First-principles data

| Compound | System | Theory | Remark | net growth per cycle (GPC) of Si at 100 °C [atoms/nm²] | net growth per cycle (GPC) of Ti at 100 °C [atoms/nm²] |
|---|---|---|---|---|---|
| thermal ALD of TiSi2 on Si-terminated C54-TiSi2(111) from TiI4, then SiH3N(CH3)2 | doses: 10 Pa for 2 s then 100 Pa for 10 s, with 5 s purges | a mean-field microkinetic model on r2SCAN+rVV10//rev-vdW-DF2 (worse than guessing on published processes) | this model missed its lab check; some by-products' volatility is assumed; saturation is unsure, as dense layers rebuild the surface; no growth of TiSi2, with solid SiC favoured; that may be false, as this functional puts deposition too far uphill; not yet steady | 0.00 | 0.00 |